- IrKSe2 (P-3m1): HSE06 calculated VBM–CBM gap 2.01 eV
- Cu4MgP2 (P4_2/mnm), -0.8% isotropic strain within the (001) plane: r²SCAN ε_zz (z normal to the (001) plane) 0.820 %
- SrInGaSe4 (I222): LDA (remark: doubtful) electron effective mass m* 0.19 m_e
- SnC7 (P-43m): PBEsol V/N 8.0 Å³/atom
- Nb2InScS8 (P2): PBEsol (remark: doubtful: differences from other cells or methods may come from unequal k-meshes, smearings or other settings) highest Gamma-point phonon wavenumber of the calculated cell 389.5 cm^-1
- Mo3S5Te (Cm): BEEF-vdW V/N 20.7 Å³/atom
- RhW (Pmma), +1.2% isotropic strain within the (010) plane: r²SCAN+SOC near-Fermi-level density of states (DOS, window half-width ≈ 0.2 eV) 0.723 states/eV per atom, Fermi-surface average of v_F 5.083 10⁵ m/s, energy relative to the unstrained structure 8.656 meV atom⁻¹, average in-plane stress (σ_xx + σ_yy)/2 (tensile > 0) 7.735 GPa
- Ag3Pt3Mo2 (Amm2): PBEsol formation energy from the elements 0.21 eV/atom
- rock-salt CdS, (110) in-plane biaxial strain of +1%, no out-of-plane cell relaxation: r²SCAN energy relative to the unstrained structure 2.327 meV atom⁻¹, average in-plane stress (σ_xx + σ_yy)/2 (tensile > 0) 1.802 GPa
- V3Ag (Pm-3n): r²SCAN (remark: doubtful) V/N 14.3 Å³/atom
- low-pressure Mg3BN3, -1% isotropic strain within the (0001) plane: HSE06 calculated min. direct gap 2.718 eV, energy relative to the unstrained structure 1.922 meV atom⁻¹, average in-plane stress (σ_xx + σ_yy)/2 (tensile > 0) -2.417 GPa
- AlZnTa2 (Amm2), +2% isotropic strain within the (001) plane: r²SCAN+SOC near-Fermi-level density of states (DOS, window half-width ≈ 0.2 eV) 0.435 states/eV per atom, Fermi-surface average of v_F 3.984 10⁵ m/s, energy relative to the unstrained structure 13.28 meV atom⁻¹, average in-plane stress (σ_xx + σ_yy)/2 (tensile > 0) 6.419 GPa
- ordered In0.25Ga0.75P0.75Sb0.25 (P3m1), -0.8% isotropic strain within the (11-20) plane: r²SCAN calculated VBM–CBM gap 0.00 eV
- InMo (P2_1/m): PBEsol near-Fermi-level density of states (DOS, window half-width ≈ 0.2 eV) 0.644 states/eV per atom, Fermi-surface average of v_F 4.601 10⁵ m/s, orientationally averaged unscreened plasma frequency 4.859 eV, orientationally averaged ρλ figure of merit 11.01 10⁻¹⁶ Ω m²
- ordered Mg0.25Zn0.75S0.25Te0.75 (Pm): PET-MAD-S 1.6+D3(BJ) (machine-learned potential) G_VRH 22.05 GPa, VRH Young's modulus 57.59 GPa, Poisson's ratio (Voigt–Reuss–Hill average) 0.306, longitudinal sound velocity v_l (polycrystalline) 3.995 km s⁻¹, transverse wave speed c_T in a polycrystalline solid 2.113 km s⁻¹, Debye temperature from elastic constants 235.3 K
- Al2CuNiRu (I4mm): r²SCAN ρ_0 × λ (∥ c) 14.30 10⁻¹⁶ Ω m²